DFT results

compound & system & theory & remark & s-orbital spin population in the atom's PAW sphere [electrons] & n$_{p}$↑ − n$_{p}$↓ within the atomic PAW sphere [electrons] \\
\hline
amorphous indium gallium zinc oxide with an atomic ratio of In:Ga:Zn = 1:4:1 & O atom (neighbours Ga at 1.84 Å (which has 4 O), Ga at 1.85 Å (3 O), Zn at 1.97 Å (4 O); 3.04 Å from the defect) at an O vacancy with one H 4.3 Å away (charge 0; as H on metal; the missing O was bonded to 3 Ga; the metals nearest to the vacant site are Ga at 1.7 Å, Zn at 2.0 Å, In at 2.1 Å, Ga at 3.1 Å and Zn at 3.4 Å) & r2SCAN meta-GGA & a learned potential made the glass; this form is never the stable one in HSE06 & 0.006 & 0.076 \\
low-density amorphous InGaZnO$_{4}$ (5.53 g/cm³) & O atom (neighbours Ga at 2.01 Å (which has 5 O), In at 2.15 Å (7 O), In at 2.16 Å (5 O), In at 2.49 Å (4 O); 4.29 Å from the defect) at an O vacancy holding one H (charge 0; as H on metal; the missing O was bonded to 1 In, 1 Ga and 1 Zn; nearest metals Ga at 1.7 Å, Zn at 2.2 Å, In at 2.3 Å, Ga at 2.8 Å and Ga at 3.3 Å) & HSE06 on r2SCAN geometries & a learned potential made the glass; it may ionize in a larger cell; this form is never the stable one in HSE06 & 0.009 & 0.037 \\